V3GaC2 (P63/mmc)
functional: r2SCAN
mean density of states in a window of roughly ±0.4 eV centred on EF: 0.512 states/eV per atom

Ti2C (P42/mnm)
functional: PBEsol
mean density of states in a window of roughly ±0.2 eV centred on EF: 0.675 states/eV per atom
unscreened plasma energy averaged over polarisation directions: 3.829 eV
intraband plasma frequency ωp (E ∥ ab): 3.625 eV
ωp ∥ c: 4.208 eV
direction-averaged ρλ: 11.19 10⁻¹⁶ Ω m²
resistivity–mean free path product in the basal plane: 12.57 10⁻¹⁶ Ω m²

RbNa2As (Fm-3m)
functional: LDA
hole effective mass (harmonic mean over directions): 0.119 mₑ

CuLuPdSn (F-43m, cubic)
functional: r2SCAN
formation energy: -0.6 eV/atom

CPbV2 (P63/mmc, hexagonal)
functional: HISS
incompressibility: 143 GPa

alpha-PbO2-type GeO2 (Pbcn)
functional: HSE06
calculated bandgap: 4.0 eV
measured: GeO2 (rutile, P42/mnm): band gap = 4.6 eV

C2Ta3Ti (Pm, monoclinic)
functional: LDA
mean density of states in a window of roughly ±0.2 eV centred on EF: 0.685 states/eV per atom

CuNi2Sn (I4/mmm, tetragonal), ε_biax = +2% in the (001) plane, all other strains zero
functional: r2SCAN+rVV10
mean density of states in a window of roughly ±0.2 eV centred on EF: 0.576 states/eV per atom
average band velocity magnitude at EF: 5.180 10⁵ m/s
strain energy Es: 11.03 meV atom⁻¹
average in-plane stress (tensile positive): 6.379 GPa